DFT results

Crystal & Symmetry & Method & Volume [Å³/atom] \\
\hline
Fe$_{19}$Ge$_{12}$ (iron germanide) & No. 5 & r²SCAN & 13.3 \\